Computed values

BaCu₃ [R3̄m]; DFT (PBEsol); electrical resistivity at 300 K 23 micro-ohm cm
TiPtS2Se2 [P3m1]; LDA (VWN); theoretical electronic band gap 0.0 eV